α-cristobalite SiO2(101) slab terminated by 2.4 Me3SiO and 2.4 OH groups per nm² of surface, C atom (in a molecule with no bond to the surface; bonded to H and 2 N) of intact adsorbed imidazole, surface coverage 0.61 nm⁻² / HSE06 ΔSCF on r2SCAN+rVV10 geometries (remark: not checked against measurements; one of several forms of this termination) / core-level C 1s binding-energy shift (relative to C bonded to H and 2 N in gaseous imidazole) -0.78 eV
bare Pt(111), C atom (in C2H4; bonded to 2 H and C, and to Pt of the surface; one of 2 alike) of the adsorbed product of the step Et* → CH2=CH2* + H* (earlier: Et is adsorbed alone), coverage 0.94 per nm² / r2SCAN ΔSCF on r2SCAN+rVV10 geometries (remark: not checked against measurements; the program warned about the relaxation's electronic state; the product may have lower forms) / core-level C 1s binding-energy shift (relative to C bonded to 3 H and C in gaseous C2H6, after adding the adsorbate-free surface's work function) -1.64 eV / initial-state part of the C 1s shift (relative to C bonded to 3 H and C in gaseous C2H6, after adding the adsorbate-free surface's work function) 2.11 eV / final-state (screening) part of the C 1s shift (relative to C bonded to 3 H and C in gaseous C2H6, after adding the adsorbate-free surface's work function) -3.75 eV
bare α-Al2O3(1-102), C atom (in C2H3O2; bonded to 2 O and C) of reacted acetic acid (split into C2H3O2 (on Al) and H (on O)), coverage 0.82 per nm² / r2SCAN ΔSCF on r2SCAN+rVV10 geometries (remark: not checked against measurements; other products may be lower; less sure, as electrons probably drifted into a level that the hole pulls down) / core-level C 1s binding-energy shift (relative to C bonded to 2 O and C in gaseous AcOH) -0.70 eV / final-state (screening) part of the C 1s shift (relative to C bonded to 2 O and C in gaseous AcOH) -1.61 eV
pristine wurtzite ZnO(10-10), C atom (in CH3; bonded to 3 H, and to Zn of the surface) of the adsorbed product of the step AlMe3 → AlMe2* + Me*, surface coverage 0.75 nm⁻² / r2SCAN ΔSCF on r2SCAN+rVV10 geometries (remark: not checked against measurements; the product may have lower forms) / core-level C 1s binding-energy shift (relative to C bonded to 3 H and Al in gaseous AlMe3) -1.58 eV / initial-state part of the C 1s shift (relative to C bonded to 3 H and Al in gaseous AlMe3) 0.13 eV / final-state (screening) part of the C 1s shift (relative to C bonded to 3 H and Al in gaseous AlMe3) -1.71 eV
H/Si0.5Ge0.5(100)-(2×1) with two H per dimer, one on each atom, C atom (in C2H6Ga; bonded to 3 H and Ga; one of 2 alike) of the adsorbed product of the step Si-H* + GaMe3 → Si-GaMe2* + CH4, surface coverage 0.82 nm⁻² / HSE06 ΔSCF on r2SCAN+rVV10 geometries (remark: not checked against measurements; one random arrangement of the alloy; the product may have lower forms) / core-level C 1s binding-energy shift (relative to C bonded to 3 H and Ga in gaseous GaMe3) -1.04 eV
hydroxylated bixbyite In2O3(111), with 3.4 bridging OH per nm², C atom (in C9H17N2Zr; bonded to H, 2 C and Zr; one of 5 alike) of the adsorbed product of the step O-H* + ZrCp(NMe2)3 → O-Zr(C5H5)(NMe2)2* + HNMe2, coverage 0.56 per nm² / HSE06 ΔSCF on r2SCAN+rVV10 geometries (remark: not checked against measurements; the product may have lower forms) / core-level C 1s binding-energy shift (relative to C bonded to H, 2 C and Zr in gaseous ZrCp(NMe2)3) -0.32 eV
gaseous propene, C atom (bonded to H and 2 C), isolated molecule / all-electron r2SCAN ΔSCF on r2SCAN+rVV10 geometries / core-level C 1s binding-energy shift (relative to C bonded to 4 H in gaseous CH4) -0.09 eV
hydroxylated monoclinic ZrO2(001) surface (7.5 bridging OH/nm²), C atom (in C3H9Si; bonded to 3 H and Si; one of 3 alike) of reacted SiMe3Cl (split into C3H9Si (on O) and Cl (on Zr)), surface coverage 0.93 nm⁻² / r2SCAN ΔSCF on r2SCAN+rVV10 geometries (remark: not checked against measurements; other products may be lower) / core-level C 1s binding-energy shift (relative to C bonded to 3 H and Si in gaseous SiMe3Cl) -1.38 eV / initial-state part of the C 1s shift (relative to C bonded to 3 H and Si in gaseous SiMe3Cl) -0.16 eV / final-state (screening) part of the C 1s shift (relative to C bonded to 3 H and Si in gaseous SiMe3Cl) -1.22 eV
Ir(111)-(2×2)-O (θ = 1/4, fcc sites), C atom (in C7H9; bonded to 2 H and 2 C) of the adsorbed product of the step Ru(EtCp)2 → Ru(EtCp)* + EtCp*, surface coverage 0.98 nm⁻² / PBEsol ΔSCF on r2SCAN+rVV10 geometries (remark: not checked against measurements; the product may have lower forms) / core-level C 1s binding-energy shift (relative to C bonded to 2 H and 2 C in gaseous Ru(EtCp)2, after adding the adsorbate-free surface's work function) -0.11 eV
bare, unpassivated (100) TiN, C atom (in C5H2F5O2; bonded to 2 C and O; one of 2 alike) of reacted hexafluoroacetylacetone (enol) (split into C5H2F5O2 (on Ti) and F (on Ti)), surface coverage 0.86 nm⁻² / RPBE ΔSCF on r2SCAN+rVV10 geometries (remark: not checked against measurements; other products may be lower) / core-level C 1s binding-energy shift (relative to C bonded to O and 2 C in gaseous Hhfac, a mean over 2 such atoms, after adding the adsorbate-free surface's work function) -4.56 eV
nitrided SiO2 on the (0001) and (000-1) faces of 4H-SiC, C atom (bonded to 4 Si at 1.88 to 1.98 Å; 2.3 Å from the defect's centre; 1.2 Å into the 4H-SiC from the interface at the Si face (0001) of 4H-SiC) at interstitial H (charge -1; 2.5 Å into the 4H-SiC from the interface at the Si face (0001) of 4H-SiC) in a stack / r2SCAN ΔSCF on HSE06 geometries (remark: atoms' shifts narrowly missed their lab check; one small model of the interface) / core-level C 1s binding-energy shift (relative to the mean line inside the 4H-SiC without the defect) -0.36 eV
bare, unpassivated (10-10) AlN, C atom (in C3H7O; bonded to 3 H and C; C-C 1.54 Å) of reacted iPrOH (split into C3H7O (on Al) and H (on N)), surface coverage 1.08 nm⁻² / HSE06 ΔSCF on r2SCAN+rVV10 geometries (remark: not checked against measurements; other products may be lower) / core-level C 1s binding-energy shift (relative to C bonded to 3 H and C in gaseous iPrOH, a mean over 2 such atoms) -1.04 eV
bare Ti(0001), C atom (in C2H5S; bonded to 3 H and C) of reacted EtSH (split into C2H5S (on Ti) and H (on Ti)), coverage 0.84 per nm² / RPBE ΔSCF on r2SCAN+rVV10 geometries (remark: not checked against measurements; other products may be lower) / core-level C 1s binding-energy shift (relative to C bonded to 3 H and C in gaseous EtSH, after adding the adsorbate-free surface's work function) -1.24 eV
bare C54-TiSi2(001), C atom (bonded to 3 H and N; C-N 1.44 Å) of intact adsorbed SiH(NMe2)3, coverage 0.64 per nm² / RPBE ΔSCF on r2SCAN+rVV10 geometries (remark: not checked against measurements; the thin slab distorts; the surface is metastable, as it has a lower form) / core-level C 1s binding-energy shift (relative to C bonded to 3 H and N in gaseous SiH(NMe2)3, after adding the adsorbate-free surface's work function) -1.11 eV
aminated monoclinic HfO2(001), with 3.8 bridging NH2 and 3.8 bridging OH per nm², C atom (in C7H5CoO2; bonded to O and Co, and to N of the surface) of reacted CoCp(CO)2 (turned into C7H7CoNO2 (with NH2 from the slab, on Hf)), coverage 0.95 per nm² / PBEsol ΔSCF on r2SCAN+rVV10 geometries (remark: not checked against measurements; the surface is metastable, as it has a lower form; other products may be lower; less sure, as electrons probably drifted into a level that the hole pulls down) / core-level C 1s binding-energy shift (relative to C bonded to O and Co in gaseous CoCp(CO)2) -1.32 eV
gaseous iodoethane (EtI), C atom (bonded to 3 H and C), free molecule / all-electron r2SCAN ΔSCF on r2SCAN+rVV10 geometries / core-level C 1s binding-energy shift (relative to C bonded to 4 H in gaseous CH4) 0.27 eV